First-principles data

yuanjiangite (AuSn), +1% strain along the [0001] axis, no transverse cell relaxation | GAM (remark: without LO-TO splitting) | maximum zone-center phonon frequency (no LO-TO splitting) 116 1/cm
tetragonal Sn<sub>5</sub>Se<sub>4</sub>Te (#139) | PET-MAD-S 1.6 (machine-learned potential) | volume per atom 28.5 Å3/atom